Computed values

Formula; System; Theory; Remark; Harmonic vibrational frequency [cm^-1]
α-cristobalite SiO2(101) with 4.9 single silanols per nm²; "band of the Si-O stretch of O bonded to Hf and Si (mixed with the Hf-O stretch of O bonded to Hf and Si; one mode per cell) at the reacting site before the step Hf-O-H* + SiH(NMe2)3 → Hf-O-SiH(NMe2)2* + HNMe2 (earlier: HfCl4 binds at O-H and loses Cl as HCl, then H2O replaces the grafted group's Cl with OH, releasing HCl (three times)), 1.6 nm² cell"; DFT-PBEsol; such values missed their lab check in r2SCAN+rVV10; 1036